First-principles data

Calculations on Al2O3 [P6_3/mmc, #194] with DFT-r2SCAN yield a ρ of 3.751 g/cm3, a nearest-neighbor distance averaged over all atoms of 1.865 Å, an a of 3.007 Å, a cell length c of 11.53 Å and a d_avg (Al site to first-shell neighbours) of 1.904 Å. Experimentally, it has a density of 3.35 g/cm³ (χ) and a = 5.63 Å (χ).
With DFT-r2SCAN, we obtain for TaTi2Fe3Co3Si3 [Imm2, #44] a ρ of 8.278 g/cm3, a nearest-neighbor distance averaged over all atoms of 2.464 Å, an a of 4.055 Å, a unit-cell edge length b of 12.16 Å, a cell length c of 5.737 Å and a mean bond length at the Ti site for 8-fold coordination of 2.477 Å.
Calculations on Pt3Si2 [R-3m, #166] with DFT-r2SCAN yield a ρ of 13.14 g/cm3, a nearest-neighbor distance averaged over all atoms of 2.459 Å, an a of 5.403 Å, a cell length c of 19.24 Å and an average nearest-neighbor distance at the 11-coordinate Pt site of 2.723 Å.
With DFT-r2SCAN, we obtain for ScHf3Ti2 [Amm2, #38] a ρ of 8.968 g/cm3, a nearest-neighbor distance averaged over all atoms of 3.029 Å, an a of 4.892 Å, a unit-cell edge length b of 9.419 Å, a cell length c of 5.434 Å and a mean bond length at the Ti site for 12-fold coordination of 3.084 Å.
With DFT-r2SCAN, we obtain for ordered Ga0.2Al0.8As [I-4m2, #119] a ρ of 4.011 g/cm3, a nearest-neighbor distance averaged over all atoms of 2.457 Å, an a of 4.017 Å, a cell length c of 28.34 Å and an average nearest-neighbor distance at the 4-coordinate As site of 2.458 Å.
Calculations on Na4CuI5 [Immm, #71] with DFT-HSE06 yield a ρ of 4.127 g/cm3, a nearest-neighbor distance averaged over all atoms of 3.099 Å, an a of 4.402 Å, a unit-cell edge length b of 6.417 Å, a cell length c of 22.51 Å and an average nearest-neighbor distance at the 6-coordinate Cu site of 3.028 Å.
With DFT-PBEsol, we obtain for Gd3RhZn2 [P4/mmm, #123] a ρ of 9.142 g/cm3, a nearest-neighbor distance averaged over all atoms of 3.001 Å, an a of 3.505 Å, a cell length c of 10.43 Å and a d_avg (Gd site to first-shell neighbours) of 3.177 Å.
Calculations on Ru2AlNi [Pmm2, #25] with DFT-r2SCAN yield a ρ of 9.252 g/cm3, a nearest-neighbor distance averaged over all atoms of 2.548 Å, an a of 2.719 Å, a unit-cell edge length b of 3.620 Å, a cell length c of 5.249 Å and an average nearest-neighbor distance at the 12-coordinate Al site of 2.640 Å.
With DFT-HSE06, we obtain for TiSiO4 [I4_1/a, #88] a ρ of 4.419 g/cm3, a nearest-neighbor distance averaged over all atoms of 1.703 Å, an a of 4.545 Å, a cell length c of 10.18 Å and an average nearest-neighbor distance at the 4-coordinate Si site of 1.651 Å.
With DFT-PBEsol, we obtain for HgGa4Sb4S [R3m, #160] a ρ of 5.936 g/cm3, a nearest-neighbor distance averaged over all atoms of 2.570 Å, an a of 4.302 Å, a cell length c of 52.29 Å and an average nearest-neighbor distance at the 4-coordinate Ga site of 2.616 Å.
Calculations on La2PdGa [Amm2, #38] with DFT-PBEsol yield a ρ of 7.391 g/cm3, a nearest-neighbor distance averaged over all atoms of 2.830 Å, an a of 4.358 Å, a unit-cell edge length b of 4.439 Å, a cell length c of 10.55 Å and an average nearest-neighbor distance at the 2-coordinate Pd site of 2.639 Å.
With DFT-r2SCAN, we obtain for ZrNbFe2 [P4/mmm, #123] a ρ of 7.918 g/cm3, a nearest-neighbor distance averaged over all atoms of 2.690 Å, an a of 3.129 Å, a cell length c of 6.337 Å and an average nearest-neighbor distance at the 8-coordinate Nb site of 2.657 Å.
With DFT-r2SCAN, we obtain for Cd3Pt4Li [I4/mmm] a ρ of 14.37 g/cm3, a nearest-neighbor distance averaged over all atoms of 2.797 Å, an a of 4.113 Å, a cell length c of 15.37 Å and an average nearest-neighbor distance at the 12-coordinate Li site of 2.825 Å.
With DFT-r2SCAN, we obtain for TiWNiAl [F-43m] a ρ of 9.313 g/cm3, a nearest-neighbor distance averaged over all atoms of 2.639 Å, an a of 6.094 Å and an average nearest-neighbor distance at the 8-coordinate W site of 2.639 Å.
With DFT-r2SCAN, we obtain for ZrIr2 [Cmmm, #65] a ρ of 16.25 g/cm3, a nearest-neighbor distance averaged over all atoms of 2.759 Å, an a of 3.991 Å, a unit-cell edge length b of 12.42 Å, a cell length c of 3.923 Å and an average nearest-neighbor distance at the 12-coordinate Zr site of 2.870 Å.
Calculations on Ca3Hf2ZrO9 [Cmmm] with DFT-HSE06 yield a ρ of 5.746 g/cm3, a nearest-neighbor distance averaged over all atoms of 2.143 Å, an a of 5.780 Å, a unit-cell edge length b of 17.49 Å, a cell length c of 4.073 Å and an average nearest-neighbor distance at the 12-coordinate Ca site of 2.900 Å.